Computed values

Q: What does r2SCAN meta-GGA give for a free-standing 0.78 nm thick (001) film of WSi$_{2}$ (space group #139) (6-atomic-layer slab, Si-terminated on both sides, unrelaxed spacing of 1.29 Å to the subsurface W layer)?
A: The relaxed d_1,2 (top layer = 1) is 1.240 Å, the relaxed d_2,3 (top layer = 1) is 1.284 Å and the relaxed d_3,4 (top layer = 1) is 1.259 Å.

Q: What does r2SCAN meta-GGA give for a free-standing 1.88 nm thick (110) film of Al$_{3}$Sc (space group #221) (13 atomic planes, top and bottom surfaces terminated by aluminum)?
A: The relaxed d_1,2 (top layer = 1) is 1.298 Å, the relaxed d_2,3 (top layer = 1) is 1.509 Å and the relaxed d_3,4 (top layer = 1) is 1.457 Å.